According to r2SCAN meta-GGA, CaScIn2 (#123) (remark: metallic, and in good metals electrons carry most of the heat) has a bulk over shear modulus of 1.44, a longitudinal sound speed of 4.42 km/s, a transverse sound speed of 2.65 km/s, a mean sound speed of 2.94 km/s, a Debye temperature of 300 K and a minimum lattice thermal conductivity of 0.64 W/(m K).